DFT results

amorphous SiO2 slab bearing 4.1 OH per square nanometer of surface, band of the bend of OH bonded to Si (mixed with the Si-O stretch of OH bonded to Si; the higher in wavenumber of 2 such; one mode per cell) at the reacting site before the step O-H* + O-HfCl3* → (O)2HfCl2* + HCl (earlier: HfCl4 binds at O-H and loses Cl as HCl), 1.5 nm² cell; r2SCAN+rVV10 (remark: not checked against measurements; one small patch, and a learned potential made the glass); infrared intensity (per cell, field normal to the surface): 16 km/mol
adsorbate-free Mo (110) facet, N atom (in C6H18N3Ti; bonded to 2 C and Ti, and to Mo of the surface; one of 2 alike) of the adsorbed product of the step Ti(NMe2)4 → Ti(NMe2)3* + NMe2*, coverage 0.89 per nm²; RPBE ΔSCF on r2SCAN+rVV10 geometries (remark: not checked against measurements; the product may have lower forms); core-level N 1s binding-energy shift (relative to N bonded to 2 C and Ti in gaseous Ti(NMe2)4, after adding the adsorbate-free surface's work function): 0.24 eV